DFT results

At the HSE06 on r2SCAN geometries level, an In atom (bonded to 6 O; 3.62 Å from the defect) at an O vacancy holding two H (charge +2; as one H on metal and a hydroxyl; the missing O was bonded to 2 In and 2 Zn; nearest metals In at 1.9 Å, In at 2.1 Å, Zn at 2.4 Å, Zn at 3.1 Å and Ga at 3.6 Å) in low-density amorphous InGaZnO4 (5.53 g/cm³) (remark: such values missed their lab check, which had only other elements; a learned potential made the glass) shows a ¹¹⁵In quadrupolar coupling constant C_Q of 126 MHz.
According to LAK on r2SCAN geometries, an In atom (bonded to 6 O at 2.11 to 2.36 Å) in amorphous oxide with a metal composition of In:Ga:Zn = 3:1:1 (defect-free, quenched sample 1) (remark: such values missed their lab check, which had only other elements; a learned potential made the glass) has a ¹¹⁵In quadrupolar coupling constant C_Q of 171 MHz.
At the r2SCAN meta-GGA level, an In atom (bonded to 5 O; to 6 O without the defect; 2.54 Å from the defect) at an O vacancy (charge 0; the missing O was bonded to 4 In; nearest metals In at 1.6 Å, In at 1.8 Å, In at 2.2 Å, In at 2.5 Å and In at 3.6 Å) in amorphous In2O3 (remark: such values missed their lab check, which had only other elements; a learned potential made the glass) shows a ¹¹⁵In quadrupolar coupling constant C_Q of 238 MHz and a η_Q of 0.24.
At the r2SCAN meta-GGA level, an In atom (bonded to 5 O; 3.65 Å from the defect) at an O vacancy holding one H (charge +1; as H on metal; the missing O was bonded to 3 In; nearest metals In at 2.0 Å, In at 2.3 Å, In at 2.4 Å, In at 3.1 Å and In at 3.6 Å) in amorphous In-Ga-Zn oxide (In:Ga:Zn = 10:1:1) (remark: such values missed their lab check, which had only other elements; a learned potential made the glass) shows a ¹¹⁵In quadrupolar coupling constant C_Q of -129 MHz and a η_Q of 0.19.
At the HSE06 on r2SCAN geometries level, an In atom (neighbours O at 2.01, 2.07, 2.08 and 2.58 Å; H at 1.89 Å; nearest metal Ga at 3.07 Å; 1.89 Å from the defect) at an O vacancy holding one H (charge +1; as H on metal; the missing O was bonded to 2 In and 2 Zn; nearest metals In at 2.0 Å, Zn at 2.2 Å, In at 2.3 Å, Zn at 2.6 Å and In at 3.4 Å) in amorphous oxide with a metal composition of In:Ga:Zn = 4:2:3 (remark: such values missed their lab check, which had only other elements; a learned potential made the glass; the sign means little, as η is near 1) shows a ¹¹⁵In quadrupolar coupling constant C_Q of 159 MHz and a η_Q of 0.98.
According to LAK on r2SCAN geometries, an In atom (bonded to 5 O at 2.07 to 2.21 Å) in amorphous In-Ga-Zn oxide (In:Ga:Zn = 1:1:4) (defect-free, quenched sample 2) (remark: such values missed their lab check, which had only other elements; a learned potential made the glass) has a ¹¹⁵In quadrupolar coupling constant C_Q of -220 MHz.